DFT results

With PET-OMat-S (machine-learned potential), we obtain for hexagonal Na2CO3 in P63/mmc (-1.5% biaxial strain in the (0001) plane) a strain energy per atom of 2.294 meV per atom and an avg. in-plane stress (+ = tension) of -1.960 GPa.

With PET-OMat-S (machine-learned potential), we obtain for Mg8SeTe7 in Fmm2 (+1.5% biaxial strain in the (100) plane, other dimensions held) a strain energy per atom of 3.688 meV per atom and an avg. in-plane stress (+ = tension) of 1.131 GPa.

With EAM (force field), we obtain for WMo6 in C2/m (+1.6% biaxial strain in the (001) plane, other dimensions held) a strain energy per atom of 15.16 meV per atom and an avg. in-plane stress (+ = tension) of 9.323 GPa.

Calculations on Ba2HfGeO6 in P4/mmm (-2% uniaxial strain along [100]) with PET-OMat-S (machine-learned potential) yield a strain energy per atom of 4.331 meV per atom and an applied uniaxial stress (σ > 0 for tension) of -5.178 GPa.